Calculated properties

| compound | system | theory | remark | length of the shortest gallium–nitrogen bond [Å] | maximum bond distance r_max(Ga–N) [Å] | Ga–Cl bond length to the adsorbate [Å] |
|---|---|---|---|---|---|---|
| GaN(10-10) (clean surface) | surface Ga atom (bonded to 3 N, and to Cl of the adsorbate; 0.2 Å below the adsorbate-free surface's top heavy atom) beside intact adsorbed Cl2, adsorbed at an areal density of 1.01/nm² | r²SCAN+rVV10 | at best metastable, as a reacted form is lower | 1.87 | 1.89 | 2.34 |